| Crystal | Space group | Theory | Volume [Å³ per atom] |
|---|---|---|---|
| Al2Cs2Sb2O7 | P-3m1 | r2SCAN+rVV10 | 19 |